First-principles data

Task: estimate the r2SCAN+rVV10 result for Ge3SiTe5 (P3m1, No. 156).
Answer: ρ_calc 5.95 g/cm³, signed distance to the hull of all other phases (positive above) 66 meV atom⁻¹, cohesive energy 3.29 eV per atom and total DOS at the Fermi energy 0.31 per eV per atom

Q: What does r²SCAN give for Sr2LaO3 (P-3m1)?
A: The ρ_calc is 5.85 g/cm³, the signed distance to the hull of all other phases (positive above) is 22 meV atom⁻¹, the cohesive energy is 5.67 eV per atom and the total DOS at the Fermi energy is 0.17 per eV per atom.

Task: estimate the r2SCAN+U result for BiMnO3 (R3).
Answer: ρ_calc 8.33 g/cm³, signed distance to the hull of all other phases (positive above) 27 meV atom⁻¹ and total DOS at the Fermi energy 0.04 per eV per atom
Experiment gives BiMnO3 (perovskite) a density of 8.43 g/cm³ (from unit-cell volume).

Task: estimate the r2SCAN+rVV10 result for Hf2SnO5 (Pnma, No. 62).
Answer: ρ_calc 7.82 g/cm³, signed distance to the hull of all other phases (positive above) 245 meV atom⁻¹ and cohesive energy 6.91 eV per atom

Task: estimate the r2SCAN+rVV10 result for NiBTe3 (Pnnm, No. 58).
Answer: ρ_calc 6.98 g/cm³, signed distance to the hull of all other phases (positive above) 212 meV atom⁻¹, cohesive energy 3.68 eV per atom and total DOS at the Fermi energy 0.43 per eV per atom

Task: estimate the r²SCAN result for yttrium oxycyanamide (Y2O2(CN2)) (Immm, No. 71).
Answer: ρ_calc 3.52 g/cm³, signed distance to the hull of all other phases (positive above) 57 meV atom⁻¹ and cohesive energy 6.79 eV per atom

Task: estimate the r²SCAN result for ZrNbAl (Amm2, No. 38).
Answer: ρ_calc 6.27 g/cm³, signed distance to the hull of all other phases (positive above) 32 meV atom⁻¹, cohesive energy 5.59 eV per atom and total DOS at the Fermi energy 0.93 per eV per atom

Q: What does r2SCAN+rVV10 give for AuGaS2 (Ibam, No. 72)?
A: The ρ_calc is 6.40 g/cm³ and the cohesive energy is 3.79 eV per atom.